Simulation summary

[PBE] Nb3FeCo3B7 [Cmcm]: lattice constant a = 3.211 Å, lattice constant b = 18.36 Å, lattice constant c = 8.880 Å
[r2SCAN] ordered Cd0.5Zn0.5Se0.75Te0.25 [#8], -4.5% biaxial strain in the (001) plane: lattice constant a = 14.93 Å, lattice constant b = 4.035 Å, lattice constant c = 7.550 Å, density = 5.776 g/cm³, mean distance to the nearest neighbour = 2.514 Å, shortest distance from Zn to its first shell of neighbours = 2.439 Å
[PBEsol] Y2InGaSe6 [P-6m2]: lattice constant a = 4.409 Å, lattice constant c = 15.97 Å, density = 5.163 g/cm³, mean distance to the nearest neighbour = 2.649 Å, shortest distance from Ga to its first shell of neighbours = 2.536 Å, longest distance from Ga to its first shell of neighbours = 2.546 Å
[PBEsol] ordered Hf0.6Zr0.4C [#166], +1% uniaxial strain along [0001]: lattice constant a = 3.268 Å, lattice constant c = 40.51 Å, density = 10.34 g/cm³, mean distance to the nearest neighbour = 2.317 Å, shortest distance from Zr to its first shell of neighbours = 2.331 Å, longest distance from Zr to its first shell of neighbours = 2.335 Å
[PBE] LuInSi2O7 [#5]: lattice constant a = 6.772 Å, lattice constant b = 8.845 Å, lattice constant c = 4.776 Å, density = 5.439 g/cm³, mean distance to the nearest neighbour = 1.750 Å, β of the conventional cell = 102.2 °
[PBEsol] CoAgNi [#156] (remark: doubtful): lattice constant a = 2.623 Å, lattice constant c = 6.366 Å, density = 9.870 g/cm³, mean distance to the nearest neighbour = 2.464 Å
[PBE] Bi4As [I4/mmm]: lattice constant a = 3.824 Å, lattice constant c = 20.12 Å, density = 10.28 g/cm³, mean distance to the nearest neighbour = 3.239 Å
[PBEsol] KCrAs2S7 [#5], +2.4% biaxial strain in the (001) plane: lattice constant a = 9.072 Å, lattice constant b = 10.03 Å, lattice constant c = 6.262 Å, density = 2.746 g/cm³, mean distance to the nearest neighbour = 2.311 Å, shortest distance from S to its first shell of neighbours = 2.174 Å
[PBEsol] Cs6CoZnCl10 [#121]: lattice constant a = 9.131 Å, lattice constant c = 14.30 Å, density = 3.554 g/cm³, mean distance to the nearest neighbour = 2.772 Å, shortest distance from Cs to its first shell of neighbours = 3.380 Å, longest distance from Cs to its first shell of neighbours = 3.772 Å
[PBEsol] CaMgGe [#216], -3% biaxial strain in the (111) plane: lattice constant a = 6.635 Å, density = 3.123 g/cm³, mean distance to the nearest neighbour = 2.835 Å, shortest distance from Mg to its first shell of neighbours = 2.822 Å, longest distance from Mg to its first shell of neighbours = 3.021 Å, strain normal to the (111) plane = 2.426 %
[PBEsol] La4Y2O9 [#12], at 15 GPa: lattice constant a = 12.87 Å, lattice constant b = 3.752 Å, lattice constant c = 8.567 Å, density = 7.154 g/cm³, mean distance to the nearest neighbour = 2.264 Å, shortest distance from La to its first shell of neighbours = 2.281 Å
[PBEsol] ordered Mg0.2Zn0.8S [#160], +3% biaxial strain in the (0001) plane: lattice constant a = 3.938 Å, lattice constant c = 46.15 Å, density = 3.586 g/cm³, mean distance to the nearest neighbour = 2.344 Å, shortest distance from S to its first shell of neighbours = 2.328 Å, longest distance from S to its first shell of neighbours = 2.455 Å
[PBE+D3(BJ)] ordered W0.75Mo0.25S0.75Se1.25 [#156], -3.6% biaxial strain in the (0001) plane: lattice constant a = 3.113 Å, lattice constant c = 25.41 Å, density = 8.861 g/cm³, mean distance to the nearest neighbour = 2.451 Å, shortest distance from S to its first shell of neighbours = 2.393 Å, longest distance from S to its first shell of neighbours = 2.394 Å
[PBE+U] Ca2RuMnO6 [P21/c]: lattice constant a = 5.447 Å, lattice constant b = 5.623 Å, lattice constant c = 9.260 Å, β of the conventional cell = 125.4 °
[PBE] YScTa2O8 [#5], +1.5% biaxial strain in the (001) plane: lattice constant a = 6.996 Å, lattice constant b = 11.05 Å, lattice constant c = 5.017 Å, density = 7.132 g/cm³, mean distance to the nearest neighbour = 1.968 Å, shortest distance from O to its first shell of neighbours = 1.890 Å
[PBE] ordered Hf0.25Zr0.25Ti0.5O2 [#44]: lattice constant a = 6.744 Å, lattice constant b = 6.754 Å, lattice constant c = 6.222 Å, density = 5.782 g/cm³, mean distance to the nearest neighbour = 1.984 Å